Simulation summary

According to DFT-HSE06, tetragonal Br2 Lu2 O5 Sr3 [I4/mmm] has a calculated smallest direct gap of 4.85 eV, a calculated SOC-corrected band gap of 4.75 eV and a calculated minimum direct band gap with spin-orbit coupling of 4.75 eV.

According to r²SCAN+rVV10, monoclinic rubidium mercury zinc selenide Rb₂HgZn₂Se₄ [C2/m] has a calculated smallest direct gap of 1.14 eV and a calculated SOC-corrected band gap of 1.13 eV.

At the DFT-HSE06 level, triclinic potassium lithium rhenium bromide KLi₂ReBr₈ [P-1] shows a calculated smallest direct gap of 0.78 eV.

At the DFT-HSE06 level, orthorhombic Br2 I2 Ta1 [Immm] shows a calculated smallest direct gap of 1.84 eV, a calculated SOC-corrected band gap of 1.75 eV and a calculated minimum direct band gap with spin-orbit coupling of 1.75 eV.

According to DFT-HSE06, hexagonal strontium arsenide SrAs [P-62m] has a calculated smallest direct gap of 1.52 eV and a calculated SOC-corrected band gap of 0.58 eV.

At the DFT-HSE06 level, trigonal Ge₄Sb₂Te₇ shows a calculated smallest direct gap of 0.54 eV, a calculated SOC-corrected band gap of 0.28 eV and a calculated minimum direct band gap with spin-orbit coupling of 0.28 eV.

At the DFT-HSE06 level, CrP2O6 [C2/c] shows a calculated smallest direct gap of 3.65 eV.

According to DFT-HSE06, alpha-Al₂O₃ has a calculated smallest direct gap of 8.10 eV and a calculated SOC-corrected band gap of 8.09 eV. When it is measured, the band gap is 8.7 eV (α, single crystal) and the band gap is 9.0 eV (α (corundum), approximate value).